| Compound | System | Theory | Remark | O 1s binding energy shift without final-state effects, relative to the O average in the defect-free film [eV] | ΔEB(O 1s, initial state) with respect to the same site in the defect-free cell [eV] |
|---|---|---|---|---|---|
| amorphous InGaZnO4 (cooled at 3 K/ps) | O atom (neighbours Zn at 1.99 Å (which has 4 O), Zn at 2.00 Å (4 O), Ga at 2.06 Å (5 O), In at 2.25 Å (5 O); 2.3 Å from the defect) at an O vacancy (charge +2; the missing O was bonded to 1 In, 1 Ga and 2 Zn; nearest metals Zn at 1.8 Å, Zn at 1.8 Å, Ga at 2.7 Å, In at 3.0 Å and Zn at 3.0 Å) | r2SCAN meta-GGA | not checked against measurements; a learned potential made the glass; includes a lasting rearrangement of the glass; without the cell's charged background, about 0.2 eV higher per unit of positive charge; with the core hole its sign may differ | 0.72 | 1.01 |